r2SCAN meta-GGA predicts that Ag$_{5}$TeO$_{6}$ [C2/m] has a formation energy of -0.48 eV per atom. r2SCAN meta-GGA predicts that Mn$_{2}$Pd$_{8}$Zn [C2/m] has a formation energy of -0.37 eV per atom. r2SCAN+U+rVV10 predicts that Mn$_{3}$SnCl$_{8}$ [R$\bar{3}$m] has a formation energy of -1.47 eV per atom. r2SCAN meta-GGA gives CaPt2AlSn [P4/nmm] a formation energy of -0.93 eV per atom. r2SCAN meta-GGA gives Zr$_{2}$NiGe [P2$_{1}$/m] a formation energy of -0.70 eV per atom. r2SCAN+rVV10 gives YTeO$_{3}$(NO$_{3}$) [Cmce] a formation energy of -1.71 eV per atom. r2SCAN meta-GGA predicts that RbSb(PO$_{4}$)$_{2}$ [P$\bar{3}$] has a formation energy of -2.18 eV per atom. r2SCAN meta-GGA gives VRh$_{4}$Zn$_{2}$Ga [P4/mmm] a formation energy of -0.61 eV per atom. r2SCAN meta-GGA predicts that LaScAg$_{2}$Sn$_{2}$ [P3m1] has a formation energy of -0.60 eV per atom. r2SCAN+U predicts that ZnMnP$_{2}$O$_{7}$ [P$\bar{1}$] has a formation energy of -2.34 eV per atom. r2SCAN meta-GGA gives Li$_{3}$Y$_{3}$ZrO$_{8}$ [C222] a formation energy of -3.27 eV per atom. r2SCAN meta-GGA gives K2NaDyF6 [I4/m] a formation energy of -3.59 eV per atom. r2SCAN meta-GGA predicts that Mg$_{8}$Pt$_{2}$In [C2/m] has a formation energy of -0.47 eV per atom. r2SCAN+U predicts that PbCr$_{3}$(BO$_{3}$)$_{4}$ [R32] has a formation energy of -2.38 eV per atom. r2SCAN meta-GGA predicts that EuMg2FeH8 [P-3m1] has a formation energy of -0.43 eV per atom. r2SCAN+U predicts that K$_{4}$HgNp$_{3}$O$_{12}$ [Im$\bar{3}$m] has a formation energy of -2.52 eV per atom.